Simulation summary

## Cu3Au3Nb2Te8 (No. 160)
r2SCAN results
formation energy from the elements: -0.33 eV per atom

## YTiRuO6 (No. 31)
r2SCAN results
formation energy from the elements: -2.67 eV per atom

## La4O4(SeO3)Se (No. 2)
r2SCAN results
formation energy from the elements: -2.98 eV per atom

## Mo3Al2Ge4 (No. 5)
r2SCAN results
formation energy from the elements: -0.21 eV per atom